First-principles data

Task: estimate the r2SCAN result for orthorhombic MgCd2Se3 (Cmc21).
Answer: cell volume per atom 28.0 A^3/atom

Task: estimate the PBEsol result for orthorhombic AuIn4 (Ccce).
Answer: cell volume per atom 24.2 A^3/atom